DFT results

0.25 ML O(fcc)/Ir(111)-(2×2), Cl atom (in CH3Cl2Si; bonded to Si, and to Ir of the surface) of reacted SiMeCl3 (split into CH3Cl2Si (on Ir and O) and Cl (on Ir)), areal coverage of 0.98 per square nanometer
functional: r2SCAN ΔSCF on r2SCAN+rVV10 geometries
remark: not checked against measurements; other products may be lower
core-level Cl 2p3/2 binding-energy shift (relative to Cl bonded to Si in gaseous SiMeCl3, after adding the adsorbate-free surface's work function): -1.43 eV
initial-state part of the Cl 2p3/2 shift (relative to Cl bonded to Si in gaseous SiMeCl3, after adding the adsorbate-free surface's work function): 1.29 eV
final-state (screening) part of the Cl 2p3/2 shift (relative to Cl bonded to Si in gaseous SiMeCl3, after adding the adsorbate-free surface's work function): -2.72 eV

OH- and H-passivated Si(100)-2×1 (one of each per dimer, OH lining one side of the row and H the other), Cl atom (in Cl2Hf; bonded to Hf; one of 2 alike) of the adsorbed product of the step O-H* + O-HfCl3* → (O)2HfCl2* + HCl (earlier: HfCl4 binds at O-H and loses Cl as HCl), areal coverage of 0.85 per square nanometer
functional: r2SCAN ΔSCF on r2SCAN+rVV10 geometries
remark: not checked against measurements; the product may have lower forms
core-level Cl 2p3/2 binding-energy shift (relative to Cl bonded to Hf in gaseous HfCl4): -2.11 eV
initial-state part of the Cl 2p3/2 shift (relative to Cl bonded to Hf in gaseous HfCl4): -0.99 eV
final-state (screening) part of the Cl 2p3/2 shift (relative to Cl bonded to Hf in gaseous HfCl4): -1.12 eV

clean RuAl(110), Cl atom (in Cl4Ta; bonded to Ta, and to 2 Ru of the surface) of reacted TaCl5 (split into Cl4Ta (on Al and Ru) and Cl (on Al and Ru)), areal coverage of 1.00 per square nanometer
functional: r2SCAN ΔSCF on r2SCAN+rVV10 geometries
remark: not checked against measurements; other products may be lower
core-level Cl 2p3/2 binding-energy shift (relative to Cl bonded to Ta in gaseous TaCl5, the mean over its unlike such atoms, after adding the adsorbate-free surface's work function): -2.51 eV
initial-state part of the Cl 2p3/2 shift (relative to Cl bonded to Ta in gaseous TaCl5, the mean over its unlike such atoms, after adding the adsorbate-free surface's work function): 0.07 eV
final-state (screening) part of the Cl 2p3/2 shift (relative to Cl bonded to Ta in gaseous TaCl5, the mean over its unlike such atoms, after adding the adsorbate-free surface's work function): -2.58 eV

bare Ru(0001), Cl atom (in AlCl2; bonded to Al) of reacted AlCl3 (split into AlCl2 (on Ru) and Cl (on Ru)), coverage 0.99 per nm²
functional: PBEsol ΔSCF on r2SCAN+rVV10 geometries
remark: not checked against measurements; other products may be lower
core-level Cl 2p3/2 binding-energy shift (relative to Cl bonded to Al in gaseous AlCl3, after adding the adsorbate-free surface's work function): -2.92 eV

bare Cu(111) surface, Cl atom (bonded to 3 Cu of the surface; one of 2 alike) of reacted Cl2 (split into 2 × Cl (on Cu)), areal coverage of 1.14 per square nanometer
functional: RPBE ΔSCF on r2SCAN+rVV10 geometries
remark: not checked against measurements; other products may be lower
core-level Cl 2p3/2 binding-energy shift (relative to Cl bonded to Cl in gaseous Cl2, after adding the adsorbate-free surface's work function): -4.86 eV

amorphous SiO2 with 4.1 OH groups/nm², Cl atom (in AlCl2; bonded to Al) of the adsorbed product of the step O-H* + AlCl3 → O-AlCl2* + HCl, areal coverage of 0.69 per square nanometer
functional: r2SCAN ΔSCF on r2SCAN+rVV10 geometries
remark: not checked against measurements; one small patch, and a learned potential made the glass; the surface is metastable, as it has a lower form; the product may have lower forms
core-level Cl 2p3/2 binding-energy shift (relative to Cl bonded to Al in gaseous AlCl3): -1.72 eV
initial-state part of the Cl 2p3/2 shift (relative to Cl bonded to Al in gaseous AlCl3): -1.15 eV
final-state (screening) part of the Cl 2p3/2 shift (relative to Cl bonded to Al in gaseous AlCl3): -0.57 eV

amorphous InGaZnO4 with 6.9 OH groups/nm², Cl atom (bonded to Ta, and to In of the surface) of intact adsorbed TaCl5, areal coverage of 0.86 per square nanometer
functional: PBEsol ΔSCF on r2SCAN+rVV10 geometries
remark: not checked against measurements; one small patch, and a learned potential made the glass; the surface is metastable, as it has a lower form; at best metastable, as a reacted form is lower; a bond of the surface opens
core-level Cl 2p3/2 binding-energy shift (relative to Cl bonded to Ta in gaseous TaCl5, 2.27 Å from its heavy neighbour): -2.55 eV

clean α-Al2O3(0001) slab, Cl atom (bonded to Si, and to Al of the surface; one of 2 alike) of intact adsorbed SiH2Cl2, areal coverage of 0.73 per square nanometer
functional: PBEsol ΔSCF on r2SCAN+rVV10 geometries
remark: not checked against measurements; at best metastable, as a reacted form is lower
core-level Cl 2p3/2 binding-energy shift (relative to Cl bonded to Si in gaseous SiH2Cl2): 0.08 eV

bare (-111) surface of monoclinic HfO2, Cl atom (bonded to Si, and to Hf of the surface; one of 2 alike) of intact adsorbed SiCl4, areal coverage of 0.76 per square nanometer
functional: r2SCAN ΔSCF on r2SCAN+rVV10 geometries
remark: not checked against measurements; at best metastable, as a reacted form is lower
core-level Cl 2p3/2 binding-energy shift (relative to Cl bonded to Si in gaseous SiCl4): -2.27 eV
initial-state part of the Cl 2p3/2 shift (relative to Cl bonded to Si in gaseous SiCl4): -0.66 eV
final-state (screening) part of the Cl 2p3/2 shift (relative to Cl bonded to Si in gaseous SiCl4): -1.61 eV

β-Si3N4(0001) (6.0 NH2/nm², 6.0 NH/nm²), Cl atom (bonded to Si; Cl-Si 2.28 Å; one of 2 alike) of intact adsorbed Si2Cl6, areal coverage of 0.67 per square nanometer
functional: HSE06 ΔSCF on r2SCAN+rVV10 geometries
remark: not checked against measurements
core-level Cl 2p3/2 binding-energy shift (relative to Cl bonded to Si in gaseous Si2Cl6): -4.18 eV

bare Mo(110) surface, Cl atom (bonded to Ti, and to Mo of the surface; one of 2 alike) of intact adsorbed TiCl4, areal coverage of 0.89 per square nanometer
functional: RPBE ΔSCF on r2SCAN+rVV10 geometries
remark: not checked against measurements; partly dissociated, with a bond stretched by over 18%; at best metastable, as a reacted form is lower
core-level Cl 2p3/2 binding-energy shift (relative to Cl bonded to Ti in gaseous TiCl4, after adding the adsorbate-free surface's work function): -2.54 eV

clean TiN(100), Cl atom (bonded to Si, and to Ti of the surface; one of 3 alike) of intact adsorbed SiHCl3, areal coverage of 0.86 per square nanometer
functional: r2SCAN ΔSCF on r2SCAN+rVV10 geometries
remark: not checked against measurements; at best metastable, as a reacted form is lower
core-level Cl 2p3/2 binding-energy shift (relative to Cl bonded to Si in gaseous SiHCl3, after adding the adsorbate-free surface's work function): -3.99 eV
initial-state part of the Cl 2p3/2 shift (relative to Cl bonded to Si in gaseous SiHCl3, after adding the adsorbate-free surface's work function): -1.21 eV
final-state (screening) part of the Cl 2p3/2 shift (relative to Cl bonded to Si in gaseous SiHCl3, after adding the adsorbate-free surface's work function): -2.78 eV